tetragonal (P42/nmc) Hf0.5Zr0.5O2 with Pr on 18.8% of the cation sites and compensating vacancies on 4.69% of the O sites (stress-free, one quasi-random Hf13Zr13Pr6O61 cell) was studied in r2SCAN+rVV10 (remark: the tetragonal cell is distorted, and is tetragonal only on average; nearer to cubic than to tetragonal), where its O effective coordination number equals 3.3 and its average bond length of O equals 2.167 Å.
Within r2SCAN+rVV10, zb-ZnO:Na,B with Na on 4.17% and B on 4.17% of cation sites (stress-free, one quasi-random Zn44Na2B2O48 cell) is found to have an O effective coordination number of 3.5 and an average bond length of O of 1.887 Å.